Calculated properties

[r2SCAN+D3(BJ)] 2H-NbTe2 (space group P63/mmc): density of electronic states g(E) within roughly 0.2 eV on either side of the Fermi level = 0.984 states/eV per atom, Voigt–Reuss–Hill shear modulus = 20.67 GPa, polycrystalline Young's modulus (Hill) = 52.23 GPa, C11 = 100.5 GPa, C12 = 28.56 GPa, C13 = 11.37 GPa
[GGA-PBEsol] orthorhombic Ge2CO6 (space group C222): D_calc = 3.571 g cm⁻³, ⟨d_NN⟩ = 1.541 Å, unit-cell parameter a = 5.036 Å, lattice parameter b = 8.510 Å, lattice constant c = 5.497 Å, avg. NN distance at the Ge site (4 neighbors) = 1.736 Å
[GGA-PBE] rhombohedral Ni3Co3FeMn (space group R-3m), +1.6% biaxial (0001) strain at constant perpendicular cell length: net magnetization = 1.46 Bohr magnetons per atom
[r²SCAN] trigonal Nb2C (space group P-3m1): density of electronic states g(E) within roughly 0.2 eV on either side of the Fermi level = 0.331 states/eV per atom, Fermi-surface average of v_F = 3.375 10⁵ m/s
[GGA-PBEsol] tetragonal Cd2Zr (space group I4/mmm), (001) biaxial strain, ε = -3%: calculated E_g = 0.00 eV
[GGA-PBEsol] hcp Pd (space group P63/mmc): D_calc = 12.10 g cm⁻³, ⟨d_NN⟩ = 2.718 Å, unit-cell parameter a = 2.718 Å, lattice constant c = 4.563 Å, avg. NN distance at the Pd site (12 neighbors) = 2.744 Å [experimental value: Pd (Fm-3m): density = 12.03 g/cm³ (293 K)]
[LDA] tetragonal Sn2CdMgO4 (space group P4mm) (remark: doubtful): hole conductivity effective mass (directional harmonic mean) = 1.477 m_e
[EAM (force field)] rhombohedral NiPt2Co (space group R-3m): minimum optical phonon frequency ω_min at the Γ point (imaginary modes negative) = 53.57 cm⁻¹